Simulation summary

formula & space group & case & functional & result & observed \\
\hline
HfZr$_{2}$N$_{3}$ & Cm, No. 8 & +2.4% uniaxial deformation along [001], cell otherwise fixed & r²SCAN & ⟨d$_{NN}$⟩ 2.277 Å; min. N–1NN distance 2.264 Å; longest N–neighbour distance in the first coordination sphere 2.366 Å & - \\
SrBi3 & Pm-3m & - & GGA-PBEsol & ⟨d$_{NN}$⟩ 3.526 Å; cell parameter a 4.987 Å; avg. NN distance at the Sr site (12 neighbors) 3.526 Å & a = 5.042 Å (L1_2) \\